formula  space group  case  functional  remark  result
AgAuSrSnCl6  R3  -  r2SCAN meta-GGA  -  calculated band-gap energy 2.9 eV
η-Sn4Au  Ccce  uniaxially strained by +0.8% along [001]  MS0  -  DOS within ~0.2 eV of E_F 0.422 states/eV per atom
tetragonal PbGeP2  I-42d  -  HSE06 hybrid DFT  without LO-TO splitting  highest phonon wavenumber at q = 0 (without LO–TO splitting) 388 cm⁻¹
orthorhombic intermetallic La2PdPt  Amm2  using the La2PdCu cell parameters  r2SCAN meta-GGA  -  electron-phonon mass enhancement parameter λ 0.441; electron mean free path λ (300 K) 6.018 nm